Calculated properties

Calculations on ordered CdTe0.2Se0.8 (P3m1, no. 156) (temperature: 300, doping: 20) with DFT (r2SCAN) yield a peak power factor with electrons at 300 K for 10 fs of 1.2 μW/(cm K²), a peak power factor with electrons at 300 K for 10 fs along the best axis of 1.2 μW/(cm K²), a ratio of the best axis's peak power factor with electrons at 300 K to the worst axis's at that doping of 1.1, a conductivity mass with 10²⁰ holes per cm³ at 300 K of 0.88 mₑ, a complexity factor with 10²⁰ holes per cm³ at 300 K of 0.7 and a peak power factor with holes at 300 K for 10 fs of 3.2 μW/(cm K²). Calculations on In2GeS (I-42d, no. 122) (temperature: 300, doping: 20) with r2SCAN with spin-orbit coupling yield a peak power factor with electrons at 300 K for 10 fs of 0.7 μW/(cm K²), a peak power factor with electrons at 300 K for 10 fs along the best axis of 0.8 μW/(cm K²), a conductivity mass with 10²⁰ holes per cm³ at 300 K of 1.08 mₑ, a peak power factor with holes at 300 K for 10 fs of 25.1 μW/(cm K²) and a peak power factor with holes at 300 K for 10 fs along the best axis of 29.7 μW/(cm K²).